## F transfer to the surface (TaF₅* → TaF₄* + F*) on the Al-terminated Al₃Ta(110) slab with a preadsorbed I layer of 2.9 atoms nm⁻², in-plane cell area 1.4 nm²
optB88-vdW//rev-vdW-DF2 results
remark: the same calculation in rev-vdW-DF2 missed its lab check on clean surfaces' barriers
E_TS − E(separately adsorbed products): 0.19 eV
transition-state energy relative to the gas-phase reactant: -2.15 eV
transition-state destabilization relative to the clean surface, both energies referenced to the gas (positive = less stable): 0.07 eV

## wurtzite-structured AlN(0001) thin film with ruthenium (0001) top and bottom electrodes shorted together, 8 cation planes thick, hcp Ru strained to fit the film, abrupt single-domain model, with 2/3 N added for each outermost cation at its top interface, polarized away from the top interface, planes counted from the interface that the polarization points away from
r²SCAN+rVV10 results
remark: not checked against measurements
out-of-plane component of the cation–anion relative polar displacement for cation layer 1: 0.56 Å
out-of-plane component of the cation–anion relative polar displacement for cation layer 2: 0.61 Å
out-of-plane component of the cation–anion relative polar displacement for cation layer 3: 0.61 Å
out-of-plane component of the cation–anion relative polar displacement for cation layer 4: 0.61 Å
out-of-plane component of the cation–anion relative polar displacement for cation layer 5: 0.61 Å
out-of-plane component of the cation–anion relative polar displacement for cation layer 6: 0.61 Å

## IGZO (InGaZnO₄) [P2/m, monoclinic], W(In), Ga and Zn ordered in rows, charge +1, spin 1, on the In site with 6 O at a mean 2.19 Å, about C2h symmetry, nucleus: Ga with 5 O at 1.86 to 2.16 Å, 3.61 Å from the atom with the most spin, mean of 2 alike
r²SCAN on HSE06 geometries results
remark: sensitive to the k-mesh
⁶⁹Ga quadrupole coupling constant: 15.7 MHz
net spin within the atom's Voronoi cell: 0.002 electrons

## (0001)-oriented β-Si₃N₄ with 6.0 NH₂ and 6.0 NH surface species per nm², band of the antisymmetric C-H stretch of CH3 bonded to N (the higher in wavenumber of 2 such; 2 modes per cell) at the reacting site before the step N-Hf(NH2)(NMe2)2* + NH3 → N-Hf(NH2)2(NMe2)* + HNMe2 (earlier: Hf(NMe2)4 binds at N-H and loses NMe2 as HNMe2, then NH3 replaces the grafted group's NMe2 with NH2, releasing HNMe2), in-plane cell area of 1.5 nm²
r²SCAN+rVV10 results
remark: not checked against measurements
infrared intensity I_⊥ (per cell, field perpendicular to the surface plane): 5.8 km/mol